DFT-PBEsol predicts that cubic nickel silver nitride Ni3AgN in Pm-3m (+1.5% biaxial strain parallel to (001)) has a lowest optical phonon at the zone centre (negative if imaginary) of 144.5 cm⁻¹.